diamond cubic silicon (space group Fd-3m, #227), substitutional gold dopant complexed with a hydrogen interstitial, charge -2, atom: Au with 1 H at 1.62 Å and 4 Si at 2.37 to 2.40 Å, part of the defect
functional: r2SCAN ΔSCF
remark: such values missed their lab check, which had only other elements; the reference defect: the ground state's spin is unsure; one k-point can split like atoms by about 0.3 eV; the frozen core may make Au's shifts too large; less sure, as charge may have moved towards the hole
Au 4f core-level binding energy shift relative to substitutional Au on the Si site in charge state -1: 0.02 eV
final-state screening term in ΔE_B(Au 4f) relative to Au_Si(q = -1): 0.05 eV